First-principles data

| Crystal | Symmetry | Case | Theory | Remark | Result |
|---|---|---|---|---|---|
| orthorhombic Ta3Mo (100) surface | Pmma, No. 51 | film thickness 11.5 Å | r2SCAN | - | ⟨d_NN⟩ 2.752 Å; distance between the top and bottom atomic planes of the slab 9.225 Å; minimum nearest-neighbour distance 2.715 Å |
| hexagonal YPtP (11-20) surface | P-6m2, No. 187 | film thickness 8.2 Å | r2SCAN | - | ⟨d_NN⟩ 2.522 Å; distance between the top and bottom atomic planes of the slab 6.221 Å; minimum nearest-neighbour distance 2.308 Å |
| monoclinic Zn3Se2Te (010) surface | Cc, No. 9 | film thickness 18.4 Å | HSE06 | - | ⟨d_NN⟩ 2.479 Å; distance between the top and bottom atomic planes of the slab 17.01 Å; minimum nearest-neighbour distance 2.393 Å |
| BiAlO3 | Pcca | (001) surface, 9.8 Å film | HSE06 | - | ⟨d_NN⟩ 1.835 Å; distance between the top and bottom atomic planes of the slab 7.778 Å; minimum nearest-neighbour distance 1.702 Å |
| SrSc4Zn5 | - | (110) slab, slab thickness of about 7 Å, indexed in the ordered cell, Sr atoms nearest the surface replaced with Ca | PBEsol | - | ⟨d_NN⟩ 2.837 Å; out-of-plane distance between the outermost atoms 5.668 Å; nearest-neighbour distance from a substitution site to the rest of the slab 3.253 Å |
| trigonal Ni2Au3CuSn6 (11-20) surface | P-31m, No. 162 | film thickness 3.6 Å | r2SCAN | - | ⟨d_NN⟩ 2.581 Å; distance between the top and bottom atomic planes of the slab 2.915 Å; minimum nearest-neighbour distance 2.535 Å |
| O3-NaTiS2 (11-20) surface | R-3m, No. 166 | film thickness 3.5 Å | r2SCAN | - | ⟨d_NN⟩ 2.466 Å; distance between the top and bottom atomic planes of the slab 2.212 Å; minimum nearest-neighbour distance 2.332 Å |
| cubic FrAt (110) surface | Pm-3m, No. 221 | film thickness 13.2 Å | HSE06 | - | ⟨d_NN⟩ 4.106 Å; distance between the top and bottom atomic planes of the slab 10.17 Å; minimum nearest-neighbour distance 4.084 Å |
| rhombohedral FeCo5Pd (11-20) surface | R3m, No. 160 | film thickness 3.8 Å | PBEsol | - | ⟨d_NN⟩ 2.329 Å; distance between the top and bottom atomic planes of the slab 2.811 Å; minimum nearest-neighbour distance 2.189 Å |
| orthorhombic AgC4N3 | Ima2, No. 46 | two-dimensional (2D) nanosheet, layer count 1 | r²SCAN+D3(BJ) | - | ⟨d_NN⟩ 1.312 Å; out-of-plane distance between the outermost atoms 3.651 Å; unit cell dimension a 6.039 Å; lattice constant b 8.201 Å |
| Sr3RuC4 | C2/m | (010) surface, 5.6 Å film | r2SCAN | - | ⟨d_NN⟩ 1.880 Å; distance between the top and bottom atomic planes of the slab 3.884 Å; minimum nearest-neighbour distance 1.262 Å |
| tetragonal PtAg (110) surface | P4/nmm, No. 129 | film thickness 7.9 Å | r2SCAN | - | ⟨d_NN⟩ 2.760 Å; distance between the top and bottom atomic planes of the slab 6.173 Å; minimum nearest-neighbour distance 2.705 Å |
| BiO2 | C2/c | (001) surface, 6.6 Å film | r2SCAN | - | ⟨d_NN⟩ 2.101 Å; distance between the top and bottom atomic planes of the slab 5.359 Å; minimum nearest-neighbour distance 2.020 Å |
| PtAu3In2 | C2/m | (100) surface, 12.7 Å film | r2SCAN | - | ⟨d_NN⟩ 2.731 Å; distance between the top and bottom atomic planes of the slab 11.72 Å; minimum nearest-neighbour distance 2.681 Å |
| monoclinic LaAs2 (010) surface | P21/c, No. 14 | film thickness 3.4 Å | r2SCAN | - | ⟨d_NN⟩ 2.587 Å; distance between the top and bottom atomic planes of the slab 1.623 Å; minimum nearest-neighbour distance 2.361 Å |
| monoclinic ordered Sn0.2Ge0.8Te (010) surface | Cm, No. 8 | film thickness 4.2 Å | PBEsol | - | ⟨d_NN⟩ 2.778 Å; distance between the top and bottom atomic planes of the slab 2.357 Å; minimum nearest-neighbour distance 2.755 Å |
| rhombohedral ordered W0.6Mo0.4 (0001) surface | R-3m, No. 166 | film thickness 13.6 Å | r2SCAN | - | ⟨d_NN⟩ 2.627 Å; distance between the top and bottom atomic planes of the slab 12.17 Å; minimum nearest-neighbour distance 2.461 Å |
| trigonal CsPbBiCl6 (11-20) surface | P312, No. 149 | film thickness 3.7 Å | HSE06 | - | ⟨d_NN⟩ 2.678 Å; distance between the top and bottom atomic planes of the slab 3.521 Å; minimum nearest-neighbour distance 2.574 Å |
| orthorhombic Al2SSe2 (010) surface | Imm2, No. 44 | film thickness 11.3 Å | HSE06 | - | ⟨d_NN⟩ 2.258 Å; distance between the top and bottom atomic planes of the slab 10.93 Å; minimum nearest-neighbour distance 2.177 Å |
| CsVI3 | P63/mmc | (10-10) surface, 13.8 Å film | HSE06 | not the ground state | ⟨d_NN⟩ 3.089 Å; distance between the top and bottom atomic planes of the slab 11.73 Å; minimum nearest-neighbour distance 2.850 Å |
| Cs2ThI6 | - | (111) film, about 14 Å thick (on the ordered crystal's own axes), with Br for the outermost I | PBEsol | - | ⟨d_NN⟩ 3.146 Å; out-of-plane distance between the outermost atoms 9.961 Å; nearest-neighbour distance from a substitution site to the rest of the slab 2.804 Å |
| PdSe | R3m | (11-20) surface, 5.3 Å film | r2SCAN | - | ⟨d_NN⟩ 2.515 Å; distance between the top and bottom atomic planes of the slab 3.745 Å; minimum nearest-neighbour distance 2.503 Å |
| tetragonal Tl2SeBr6 (101) surface | I4/m, No. 87 | film thickness 5.9 Å | HSE06 | - | ⟨d_NN⟩ 2.739 Å; distance between the top and bottom atomic planes of the slab 3.036 Å; minimum nearest-neighbour distance 2.570 Å |
| MoPt5Cu4 | P4/mmm | (101) surface, 5.4 Å film | r2SCAN | - | ⟨d_NN⟩ 2.549 Å; distance between the top and bottom atomic planes of the slab 4.629 Å; minimum nearest-neighbour distance 2.445 Å |